DFT results

[rev-vdW-DF2 with spin-orbit coupling] 3-layer stack of H-MoTe2 in AbA BcB AbA stacking, stacking written from the bottom layer up, anion sites capitalized, field-effect doping with two symmetric gates, 300 K electronic temperature, no relaxation upon doping (remark: not checked against measurements): fraction of carriers in layer 1 from the bottom at a hole density of 0.3×10¹³ cm⁻² = 0.15, fraction of carriers in layer 2 from the bottom at a hole density of 0.3×10¹³ cm⁻² = 0.71, fraction of carriers in layer 3 from the bottom at a hole density of 0.3×10¹³ cm⁻² = 0.15, fraction of free carriers localised on layer 1 from the bottom at an electron concentration of 0.3×10¹³ cm⁻² = 0.30, fraction of free carriers localised on layer 2 from the bottom at an electron concentration of 0.3×10¹³ cm⁻² = 0.39, fraction of free carriers localised on layer 3 from the bottom at an electron concentration of 0.3×10¹³ cm⁻² = 0.30